Computed values

Formula & Symmetry & Functional & Formation energy per atom [eV per atom] \\
\hline
HfRu₃Ga₂ & P-3m1 & r2SCAN meta-GGA & -0.58 \\
HgZnP2O7 & C2 & r2SCAN meta-GGA & -1.93 \\